First-principles data

When an O vacancy holding one H (charge 0; with one electron trapped on metals) in indium zinc oxide (amorphous, 5 In per 1 Zn) is calculated with LAK on r²SCAN geometries (remark: not checked against measurements; a learned potential made the glass; such forms are almost never the stable ones; most sites may ionize in a larger cell; some sites ionize in HSE06; some sites have a separate and much higher structure than the next lower charge's), the standard deviation of the whole ESR pattern from In, Ga and H hyperfine splittings (mean over 7 sites) is 313.0 mT, the standard deviation of the whole ESR pattern from In, Ga and H hyperfine splittings (lowest of 7 sites) is 165.3 mT, the standard deviation of the whole ESR pattern from In, Ga and H hyperfine splittings (highest of 7 sites) is 447.1 mT and the scatter (1σ) of the standard deviation of the whole ESR pattern from In, Ga and H hyperfine splittings (over 7 sites) is 107.0 mT.

When an O vacancy holding one H (charge 0; as H on metal; the missing O was bonded to 3 Ga; nearest metals Ga at 2.1 Å, Ga at 2.3 Å, Ga at 2.5 Å, Ga at 3.2 Å and In at 3.4 Å) in indium gallium oxide (amorphous, 1 In per 5 Ga) is calculated with r2SCAN (remark: not checked against measurements; a learned potential made the glass; this form is never the stable one in HSE06), the standard deviation of the whole ESR pattern from In, Ga and H hyperfine splittings is 107.5 mT, the standard deviation of the whole ESR pattern from In, Ga and H hyperfine splittings (without the nucleus that adds most) is 14.5 mT and the participation ratio of the spin (as a share of a cell of about 180 atoms) is 0.031.

When an O vacancy holding one H (charge 0; as H on metal; the missing O was bonded to 1 Ga and 2 Zn; nearest metals Ga at 1.7 Å, Zn at 2.8 Å, Zn at 2.8 Å, In at 3.0 Å and In at 3.6 Å) in low-density amorphous structure of InGaZnO$_{4}$ at 4.75 grams per cubic centimetre is calculated with LAK on r²SCAN geometries (remark: not checked against measurements; a learned potential made the glass; this form is never the stable one in HSE06), the standard deviation of the whole ESR pattern from In, Ga and H hyperfine splittings is 715.5 mT, the standard deviation of the whole ESR pattern from In, Ga and H hyperfine splittings (without the nucleus that adds most) is 4.2 mT and the participation ratio of the spin (as a share of a cell of about 170 atoms) is 0.019.

When an O vacancy holding one H (charge 0; as H on metal; the missing O was bonded to 3 In; nearest metals In at 1.9 Å, In at 2.3 Å, In at 2.8 Å, In at 3.1 Å and Ga at 3.1 Å) in amorphous In-Ga-Zn oxide (In:Ga:Zn = 4:1:1) is calculated with HSE06 on r²SCAN geometries (remark: not checked against measurements; a learned potential made the glass; the structure isn't a minimum in HSE06; this form is never the stable one in HSE06), the standard deviation of the whole ESR pattern from In, Ga and H hyperfine splittings is 231.7 mT, the standard deviation of the whole ESR pattern from In, Ga and H hyperfine splittings (without the nucleus that adds most) is 44.2 mT and the participation ratio of the spin (as a share of a cell of about 170 atoms) is 0.043.

We ran LAK on r²SCAN geometries on an O vacancy holding one H (charge 0; as H on metal; the missing O was bonded to 2 In and 2 Zn; nearest metals In at 2.0 Å, Zn at 2.1 Å, Zn at 2.3 Å, In at 2.6 Å and Zn at 2.7 Å) in indium zinc oxide (amorphous, 1 In per 3 Zn) (remark: not checked against measurements; a learned potential made the glass; it may ionize in a larger cell; this form is never the stable one in HSE06) and found that its standard deviation of the whole ESR pattern from In, Ga and H hyperfine splittings is 103.8 mT, its standard deviation of the whole ESR pattern from In, Ga and H hyperfine splittings (without the nucleus that adds most) is 10.6 mT and its participation ratio of the spin (as a share of a cell of about 150 atoms) is 0.081.

We ran LAK on r²SCAN geometries on an O vacancy holding one H (charge 0; as H on metal; the missing O was bonded to 2 Ga and 1 Zn; nearest metals Ga at 1.9 Å, Ga at 2.0 Å, Zn at 3.4 Å, Ga at 3.7 Å and Ga at 3.7 Å) in amorphous Ga-Zn oxide (Ga:Zn = 1:1) (remark: not checked against measurements; a learned potential made the glass; this form is never the stable one in HSE06) and found that its standard deviation of the whole ESR pattern from In, Ga and H hyperfine splittings is 1.8 mT, its standard deviation of the whole ESR pattern from In, Ga and H hyperfine splittings (without the nucleus that adds most) is 1.4 mT and its participation ratio of the spin (as a share of a cell of about 160 atoms) is 0.036.

We ran r2SCAN on an O vacancy with one H 2.3 Å away (charge 0; as H on metal; the missing O was bonded to 4 In; the metals nearest to the vacant site are In at 1.9 Å, In at 2.3 Å, In at 2.6 Å, In at 2.8 Å and In at 3.5 Å) in amorphous In-Ga-Zn oxide (In:Ga:Zn = 2:1:1) (remark: not checked against measurements; a learned potential made the glass; this form is never the stable one in HSE06) and found that its standard deviation of the whole ESR pattern from In, Ga and H hyperfine splittings is 336.5 mT, its standard deviation of the whole ESR pattern from In, Ga and H hyperfine splittings (without the nucleus that adds most) is 36.0 mT and its participation ratio of the spin (as a share of a cell of about 170 atoms) is 0.041.

We ran r2SCAN on an O vacancy holding one H (charge 0; as H on metal; the missing O was bonded to 1 In, 1 Ga and 2 Zn; nearest metals Zn at 1.8 Å, Ga at 1.9 Å, Zn at 2.1 Å, In at 2.6 Å and Zn at 3.3 Å) in In-Ga-Zn oxide (amorphous, 4:2:3 metal atomic ratio) (remark: not checked against measurements; a learned potential made the glass; it may ionize in a larger cell; this form is never the stable one in HSE06) and found that its standard deviation of the whole ESR pattern from In, Ga and H hyperfine splittings is 103.0 mT, its standard deviation of the whole ESR pattern from In, Ga and H hyperfine splittings (without the nucleus that adds most) is 47.2 mT and its participation ratio of the spin (as a share of a cell of about 170 atoms) is 0.049.